Calculated properties

S on the C site in cubic Ti2C (S doping level: 25%) was studied in DFT (r2SCAN), where its cell length a equals 8.798 Å, its mean dopant-site bond length (CN = 6) equals 2.311 Å and its atomic volume change ΔΩ/Ω0 equals 5.967 %. Co on the Be site in wurtzite BeO [P63mc, no. 186] (1/36 substitution) was studied in DFT (r2SCAN), where its cell length a equals 2.708 Å, its lattice parameter c equals 4.395 Å, its mean dopant-site bond length (CN = 4) equals 1.883 Å and its atomic volume change ΔΩ/Ω0 equals 1.872 %.